derived from AMSET without the carriers' screening of phonons (r²SCAN's bands fitted to HSE06's, with spin-orbit coupling), and from the phonons' Boltzmann equation (r²SCAN+rVV10) run on NbTeI3 [P2/c, #13], temperature: 300 finished: n-type zT_max at 600 K with κ_lat extrapolated from 300 K = 0.38
derived from AMSET without the carriers' screening of phonons (r²SCAN's bands fitted to HSE06's, with spin-orbit coupling), and from the phonons' Boltzmann equation (r²SCAN+rVV10) run on Mg2HgCdSe4 [I-42m] finished: n-type zT_max at 600 K with κ_lat extrapolated from 300 K = 0.18
derived from AMSET without the carriers' screening of phonons (r²SCAN's bands fitted to HSE06's, with spin-orbit coupling), and from the phonons' Boltzmann equation (r²SCAN) run on Na2AuP [Cmcm, #63], temperature: 300 finished: n-type zT_max at 600 K with κ_lat extrapolated from 300 K = 0.71
derived from AMSET without the carriers' screening of phonons (r²SCAN's bands fitted to HSE06's, with spin-orbit coupling), and from the phonons' Boltzmann equation (r²SCAN+rVV10) run on RbInSb4 [C2, #5], temperature: 300 finished: n-type zT_max at 600 K with κ_lat extrapolated from 300 K = 2.39